compound; space group; case; method; remark; electronic DOS in a window of about ±0.4 eV centered on the Fermi energy [states/eV per atom]
Ti3PtSe6; R-3; neutral Pt-on-Ti antisite (site 2 of 2), 30-atom cell; HSE12s; doubtful: the average over energy may be far from the value at the Fermi level itself, and can even change the other way; 0.344